Calculated properties

* O7 Sc3 W1(110) slab (C222_1, orthorhombic), terminated by a half layer of O over 2 O and 2 Sc and, on the other side, terminated by a half layer of O over 2 O, O, Sc2W2, O, 2 O, 2 O and 2 O: r²SCAN+U γ_avg 0.97 J m-2, occupied surface-state energy referenced to the valence band top 0.48 eV, mean direction-averaged surface stress (tensile positive) 2.1 N/m